DFT results

- Pt self-adatom on Pt(111) in the presence of 0.25 ML N: RPBE (remark: the same calculation in r2SCAN+rVV10 missed its lab check on metal adatoms; the added element's arrangement is assumed) adsorption energy from the free atom (negative if bound) -3.145 eV
- a single W adatom on Cu(100) with Ru in a quarter of its top layer: RPBE (remark: the same calculation in r2SCAN+rVV10 missed its lab check on metal adatoms; the adatom is metastable, as it's lower once it enters or rearranges the surface; the slab's magnetism may be an artefact; the added element's arrangement is assumed) adsorption energy from the free atom (negative if bound) -5.132 eV
- a single S adatom on Ir(100): r2SCAN+rVV10 (remark: not checked against measurements) adsorption energy from the free atom (negative if bound) -6.249 eV
- individual Sb atom on the (111) surface of Rh: DFT (PBEsol) (remark: not checked against measurements) adsorption energy from the free atom (negative if bound) -5.002 eV
- a single W adatom on Ru(0001) with a quarter monolayer of N: r2SCAN+rVV10 (remark: this method missed its lab check on metal adatoms; the slab's magnetism may be an artefact; the added element's arrangement is assumed) adsorption energy from the free atom (negative if bound) -6.152 eV
- individual Ir atom on the (100) surface of Au: r2SCAN+rVV10 (remark: this method missed its lab check on metal adatoms; the adatom is metastable, as it's lower once it enters or rearranges the surface; functionals disagree on its spin) adsorption energy from the free atom (negative if bound) -4.563 eV
- a single Ir adatom on Al(111) under 1.5% of biaxial compression: RPBE (remark: the same calculation in r2SCAN+rVV10 missed its lab check on metal adatoms) adsorption energy from the free atom (negative if bound) -6.165 eV
- individual Mn atom on the (111) surface of Pd: RPBE (remark: the same calculation in r2SCAN+rVV10 missed its lab check on metal adatoms; the slab's magnetism may be an artefact) adsorption energy from the free atom (negative if bound) -3.131 eV
- a single Cr adatom on bare InP(110): rev-vdW-DF2 (remark: the same calculation in r2SCAN+rVV10 missed its lab check on metal adatoms; the adatom is metastable, as it's lower once it enters or rearranges the surface; it lies within the top layers, so is no ordinary adatom) adsorption energy from the free atom (negative if bound) -2.405 eV